Simulation summary

Compound  Method  Remark  σ[ε(+1/-1)] across samples (lowest-energy site for each q, only the hydride for q = -1) [eV]
hydrogen interstitial (H_i) in amorphous Sn-Zn oxide with Sn:Zn = 1:1  HSE06 hybrid DFT  a learned potential made the glass; not checked against measurements; the RPA puts such levels lower in energy  0.08